r2SCAN molecular dynamics predicts that one impact of a neutral 25 eV Ne atom on bare Cu(111) (incident along the normal, aimed at a point 0.1 Å from the highest Cu atom, on a line that passes 0.10 Å from Cu at the top and 1.36 Å from Cu 2.1 Å below the top, slab at 0 K) (remark: the pseudopotentials make the closest collision's repulsion too low; one trajectory, not a mean) has a maximum depth d_max of Ne below the topmost host atom (negative above it) of -1.03 angstrom, a shortest distance reached between the projectile and any copper atom of 1.13 angstrom and a highest recoil energy among the slab's copper atoms of 15.44 eV.